First-principles data

VAlGe (vanadium aluminum germanide) (#129)
functional: DFT-r2SCAN
absorption cross section per unit volume of a small sphere in water from 400 to 700 nm: 8.5 μm²/μm³
absorption cross section per unit volume of a small sphere in water from 700 to 1350 nm: 3.5 μm²/μm³

YHfAs2 (yttrium hafnium arsenide) (#166)
functional: DFT-r2SCAN
absorption cross section per unit volume of a small sphere in water from 400 to 700 nm: 13 μm²/μm³
absorption cross section per unit volume of a small sphere in water from 700 to 1350 nm: 14 μm²/μm³

Sc2HfZn2 intermetallic (#63)
functional: DFT-r2SCAN
absorption cross section per unit volume of a small sphere in water from 400 to 700 nm: 16 μm²/μm³
absorption cross section per unit volume of a small sphere in water from 700 to 1350 nm: 5.4 μm²/μm³

MgAlB4 (magnesium aluminum boride) (#55)
functional: DFT-r2SCAN
absorption cross section per unit volume of a small sphere in water from 400 to 700 nm: 26 μm²/μm³
absorption cross section per unit volume of a small sphere in water from 700 to 1350 nm: 4.6 μm²/μm³

BaNi2SnSb (barium nickel tin antimonide) (#129)
functional: DFT-r2SCAN
absorption cross section per unit volume of a small sphere in water from 400 to 700 nm: 22 μm²/μm³
absorption cross section per unit volume of a small sphere in water from 700 to 1350 nm: 9.1 μm²/μm³

LaY2Pt9 intermetallic (#166)
functional: DFT-r2SCAN
absorption cross section per unit volume of a small sphere in water from 400 to 700 nm: 12 μm²/μm³
absorption cross section per unit volume of a small sphere in water from 700 to 1350 nm: 4.1 μm²/μm³

CaIr2Ge2 (calcium iridium germanide) (#139)
functional: DFT-r2SCAN
absorption cross section per unit volume of a small sphere in water from 400 to 700 nm: 17 μm²/μm³
absorption cross section per unit volume of a small sphere in water from 700 to 1350 nm: 6.6 μm²/μm³

Rh7Zn intermetallic (#225)
functional: DFT-r2SCAN
absorption cross section per unit volume of a small sphere in water from 400 to 700 nm: 9.3 μm²/μm³
absorption cross section per unit volume of a small sphere in water from 700 to 1350 nm: 1.5 μm²/μm³

La4InGa3 (R-3m)
functional: DFT-r2SCAN
absorption cross section per unit volume of a small sphere in water from 400 to 700 nm: 16 μm²/μm³
absorption cross section per unit volume of a small sphere in water from 700 to 1350 nm: 3.4 μm²/μm³

Ba2SiS (#63)
functional: r2SCAN+rVV10
absorption cross section per unit volume of a small sphere in water from 400 to 700 nm: 13 μm²/μm³
absorption cross section per unit volume of a small sphere in water from 700 to 1350 nm: 5.9 μm²/μm³

C15 EuPd2
functional: DFT-r2SCAN
absorption cross section per unit volume of a small sphere in water from 400 to 700 nm: 17 μm²/μm³
absorption cross section per unit volume of a small sphere in water from 700 to 1350 nm: 4.4 μm²/μm³

YTiAs2 (yttrium titanium arsenide) (#166)
functional: DFT-r2SCAN
absorption cross section per unit volume of a small sphere in water from 400 to 700 nm: 12 μm²/μm³
absorption cross section per unit volume of a small sphere in water from 700 to 1350 nm: 8.5 μm²/μm³

Ca2Ni2P (calcium nickel phosphide) (#15)
functional: DFT-r2SCAN
absorption cross section per unit volume of a small sphere in water from 400 to 700 nm: 21 μm²/μm³
absorption cross section per unit volume of a small sphere in water from 700 to 1350 nm: 5.6 μm²/μm³

Y2TiPd9 intermetallic (#123)
functional: DFT-r2SCAN
absorption cross section per unit volume of a small sphere in water from 400 to 700 nm: 9.3 μm²/μm³
absorption cross section per unit volume of a small sphere in water from 700 to 1350 nm: 2.8 μm²/μm³

MgZrInAl intermetallic (#47)
functional: DFT-r2SCAN
absorption cross section per unit volume of a small sphere in water from 400 to 700 nm: 13 μm²/μm³
absorption cross section per unit volume of a small sphere in water from 700 to 1350 nm: 6.0 μm²/μm³

Ni2NbSb (nickel niobium antimonide) (#194)
functional: DFT-r2SCAN
absorption cross section per unit volume of a small sphere in water from 400 to 700 nm: 8.8 μm²/μm³
absorption cross section per unit volume of a small sphere in water from 700 to 1350 nm: 4.0 μm²/μm³